Calculated properties

1. CaZrRuO6 [P-31c]: DFT (r2SCAN) saturation magnetization 0.20 T, spin polarization of the density of states at the Fermi level 100 %
2. BiSn4TeSe2 [P2/m]: r2SCAN+rVV10 occupied Se 4p band centre relative to EF -3.30 eV
3. V12Ge3Si [Pmmm]: DFT (r2SCAN) saturation magnetization 0.13 T, spin polarization of the density of states at the Fermi level -33 %
4. Cs3PbGe2Br9 [P-3m1]: hybrid DFT (HSE06) calculated band gap 1.27 eV